Simulation summary

Within PBE+D3(BJ), monoclinic As3 I3 Sc1 V1 (Pm) ((001) biaxial strain, ε = +2.4%) is found to have a longest V bond length in the first coordination shell of 3.074 angstrom and an ε_zz (z normal to the (001) plane) of -2.239 %.
Ti2NbVO8 (C2/m) (at 1.5 GPa) was studied in PBE, where its longest V bond length in the first coordination shell equals 2.002 angstrom and its volumetric change equals -0.712 %.
Within r2SCAN, α-V2O5 (Pmmn) (-3.6% biaxial strain in the (001) plane) is found to have a longest V bond length in the first coordination shell of 2.005 angstrom and an ε_zz (z normal to the (001) plane) of 7.702 %.
monoclinic vanadium molybdenum germanide VMoGe4 (P2_1/m) (uniaxial strain ε = -1% along [100]) was studied in PBEsol, where its longest V bond length in the first coordination shell equals 2.864 angstrom and its mean transverse normal strain equals 0.275 %.
monoclinic magnesium metavanadate (C2/m) (pressure: 10 GPa) was studied in PBE, where its longest V bond length in the first coordination shell equals 2.161 angstrom and its volumetric change equals -15.55 %.
Within r2SCAN, Ta2NbVO10 (Pm) (+1% uniaxial strain along [100]) is found to have a longest V bond length in the first coordination shell of 2.034 angstrom and a mean transverse normal strain of -0.179 %.
Within PBEsol, monoclinic Al2 As2 Sc2 Ta1 V1 (Pm) (pressure: 3 GPa) is found to have a longest V bond length in the first coordination shell of 2.857 angstrom and a volumetric change of -2.319 %.
TiVO4 (Pnc2) (-1% uniaxial strain along [001]) was studied in r2SCAN, where its longest V bond length in the first coordination shell equals 2.000 angstrom and its mean transverse normal strain equals 0.337 %.
Within PBE, orthorhombic lithium orthovanadate (Pmn2_1) (uniaxial strain ε = +0.8% along [010]) is found to have a longest V bond length in the first coordination shell of 1.733 angstrom and a mean transverse normal strain of -0.232 %.
Within PBEsol, monoclinic tantalum vanadium sulfide TaVS5 (P2/m) (pressure: 2 GPa) is found to have a longest V bond length in the first coordination shell of 2.632 angstrom and a volumetric change of -3.819 %.
monoclinic titanium vanadium oxide Ti3VO8 (Cm) ((001) biaxial strain, ε = -0.5%) was studied in PBE, where its longest V bond length in the first coordination shell equals 1.666 angstrom and its ε_zz (z normal to the (001) plane) equals 0.451 %.
Within PBE+D3(BJ), triclinic vanadyl arsenate (P-1) is found to have a longest V bond length in the first coordination shell of 1.563 angstrom.
monoclinic vanadium tungsten molybdenum silicide VW2MoSi8 (P2/m) ((010) biaxial strain, ε = -1%) was studied in r2SCAN, where its longest V bond length in the first coordination shell equals 2.587 angstrom and its ε_zz (z normal to the (010) plane) equals 0.312 %.
monoclinic molybdenum vanadium tin selenide MoVSn2Se8 (P2/m) (pressure: 4 GPa) was studied in rev-vdW-DF2, where its longest V bond length in the first coordination shell equals 2.497 angstrom and its volumetric change equals -7.438 %.
Within r2SCAN, Pt2Mo-type VNi2 (Immm) (-1% biaxial strain in the (100) plane) is found to have a longest V bond length in the first coordination shell of 2.531 angstrom and an ε_zz (z normal to the (100) plane) of 0.994 %.
Within PBE+D3(BJ), monoclinic S2 Se4 Sn2 V1 (Cm) ((001) biaxial strain, ε = +1.5%) is found to have a longest V bond length in the first coordination shell of 2.583 angstrom and an ε_zz (z normal to the (001) plane) of -1.841 %.
monoclinic tantalum vanadium oxide TaVO5 (Pm) (pressure: 15 GPa) was studied in PBE, where its longest V bond length in the first coordination shell equals 1.684 angstrom and its volumetric change equals -14.27 %.
orthorhombic titanium vanadium germanide TiVGe4 (F222) ((001) biaxial strain, ε = -0.8%) was studied in PBEsol, where its longest V bond length in the first coordination shell equals 2.806 angstrom and its ε_zz (z normal to the (001) plane) equals 0.429 %.
Within PBEsol, HfV3O8 (Pmmm) (+3% biaxial strain in the (001) plane) is found to have a longest V bond length in the first coordination shell of 2.066 angstrom and an ε_zz (z normal to the (001) plane) of -1.277 %.
Within PBEsol, monoclinic tantalum vanadium oxide Ta3VO10 (Pm) (pressure: 2.5 GPa) is found to have a longest V bond length in the first coordination shell of 2.031 angstrom and a volumetric change of -1.234 %.
orthorhombic molybdenum vanadium sulfide Mo3VS8 (Pmm2) was studied in PBE+D3(BJ), where its longest V bond length in the first coordination shell equals 2.353 angstrom.
Within PBEsol, orthorhombic Ag1 O5 Se1 V1 (Pbcm) ((100) biaxial strain, ε = -1.5%) is found to have a longest V bond length in the first coordination shell of 1.974 angstrom and an ε_zz (z normal to the (100) plane) of 3.032 %.
VNbO4 (Pmma) (-3% uniaxial strain along [010]) was studied in PBE, where its longest V bond length in the first coordination shell equals 2.047 angstrom and its mean transverse normal strain equals 1.157 %.
Within PBE+D3(BJ), monoclinic vanadium tin sulfide VSnS4 (P2/m) ((100) biaxial strain, ε = +3%) is found to have a longest V bond length in the first coordination shell of 2.419 angstrom and an ε_zz (z normal to the (100) plane) of -2.717 %.
Within PBEsol, MgSc2V2Cd (Cmmm) (+2.4% biaxial strain in the (001) plane) is found to have a longest V bond length in the first coordination shell of 2.863 angstrom and an ε_zz (z normal to the (001) plane) of -2.979 %.
monoclinic chromium vanadium sulfide CrVS4 (P2/m) ((001) biaxial strain, ε = -1%) was studied in PBE+D3(BJ), where its longest V bond length in the first coordination shell equals 2.334 angstrom and its ε_zz (z normal to the (001) plane) equals 0.930 %.
orthorhombic vanadium tungsten silicide VWSi4 (Cmmm) was studied in r2SCAN, where its longest V bond length in the first coordination shell equals 2.596 angstrom.
monoclinic ordered Hf0.5Ti0.5VO4 (P2) (pressure: 1.5 GPa) was studied in PBEsol, where its longest V bond length in the first coordination shell equals 1.966 angstrom and its volumetric change equals -0.812 %.
monoclinic tantalum vanadium molybdenum oxide TaVMoO8 (Cm) (uniaxial strain ε = -1% along [001]) was studied in r2SCAN, where its longest V bond length in the first coordination shell equals 1.706 angstrom and its mean transverse normal strain equals 0.218 %.
orthorhombic potassium silver vanadium selenide K2AgVSe4 (Fddd) ((001) biaxial strain, ε = -2%) was studied in PBEsol, where its longest V bond length in the first coordination shell equals 2.303 angstrom and its ε_zz (z normal to the (001) plane) equals 1.449 %.
Within LDA, monoclinic hafnium titanium vanadium oxide HfTi2VO8 (P2) (uniaxial strain ε = +1% along [010]) is found to have a longest V bond length in the first coordination shell of 1.922 angstrom and a mean transverse normal strain of -0.437 %.
Within PBE, orthorhombic vanadium boride V2B3 (Cmcm) is found to have a longest V bond length in the first coordination shell of 2.361 angstrom.